DFT results

[r2SCAN] B on Si's site near the interface of SiO2 on the polar faces of 4H-SiC, 3.7 Å into the 4H-SiC from interface 1, the Si face, (0001), of 4H-SiC against SiO2 (remark: one site in one model; the same calculation in HSE06 missed its lab check): transition level above valence band of 4H-SiC (0/-1) = 0.09 eV